Simulation summary

SbSiTe3 (R-3)
functional: HSE06 + SOC
undoped electrical conductivity over relaxation time along the a axis at 600 K: 0.0067 ×10¹⁸ per Ω m s
undoped electrical conductivity over relaxation time along the a axis at 900 K: 0.11 ×10¹⁸ per Ω m s
intrinsic c-axis conductivity normalised by the relaxation time τ at 600 K: 0.0029 ×10¹⁸ per Ω m s
intrinsic c-axis conductivity normalised by the relaxation time τ at 900 K: 0.052 ×10¹⁸ per Ω m s

AlCuHg$_{2}$Se$_{4}$ (I$\bar{4}$, no. 82)
functional: r2SCAN + SOC
remark: The undoped crystal's own electrons and holes change the coefficient by 10 μV/K or more up to 10¹⁸ per cm³ at 300 K, up to 10¹⁹ at 600 K and up to 10²⁰ at 900 K, and the second set's often at heavier doping and lower temperature too. Those values, of which some even have their sign reversed, hang on the gap, and on giving electrons and holes the same relaxation time. r2SCAN usually makes a gap too narrow. HSE06 gives these bands a gap of 0.82 eV
undoped electrical conductivity over relaxation time along the a axis at 300 K: 0.094 ×10¹⁸ per Ω m s
undoped electrical conductivity over relaxation time along the a axis at 600 K: 0.79 ×10¹⁸ per Ω m s
undoped electrical conductivity over relaxation time along the a axis at 900 K: 2.0 ×10¹⁸ per Ω m s
intrinsic c-axis conductivity normalised by the relaxation time τ at 300 K: 0.077 ×10¹⁸ per Ω m s
intrinsic c-axis conductivity normalised by the relaxation time τ at 600 K: 0.66 ×10¹⁸ per Ω m s
intrinsic c-axis conductivity normalised by the relaxation time τ at 900 K: 1.7 ×10¹⁸ per Ω m s